Calculated properties

Q: What does LAK on r²SCAN geometries give for an O atom (neighbours Zn at 1.93 Å (which has 4 O), In at 2.09 Å (4 O), In at 2.13 Å (5 O); 2.8 Å from the defect) at an O vacancy (charge +1; the missing O was bonded to 2 In and 1 Ga; nearest metals Ga at 2.0 Å, In at 2.3 Å, In at 2.6 Å, Zn at 2.8 Å and In at 3.1 Å) in amorphous phase of InGaZnO$_4$ (270 K/ps quench) (remark: a learned potential made the glass; this form is never the stable one in HSE06)?
A: The net s spin on the atom (in its PAW sphere) is 0.005 electrons and the net p spin on the atom (in its PAW sphere) is 0.042 electrons.